{"formula": "β-trisilicon tetranitride", "case": "boron-vacancy pair (B_{Si}–v_{N}), charge -1, spin 1/2, on the N site with 3 Si at a mean 1.73 Å, about Cs symmetry, nucleus: N with 3 Si at 1.71 to 1.81 Å, 1.81 Å from the atom with the most spin, mean of 2 alike", "xc": "PBEsol on HSE06 geometries", "remark": "this charge is never the stable one", "isotropic part of the nitrogen-14 hyperfine tensor [MHz]": 10.1, "dipolar hyperfine coupling T of ¹⁴N (A∥ = A_iso + 2T) [MHz]": 0.55, "¹⁴N nuclear quadrupole coupling constant [MHz]": -2.13, "spin-up minus spin-down electron count in the atom's Voronoi cell [electrons]": 0.015}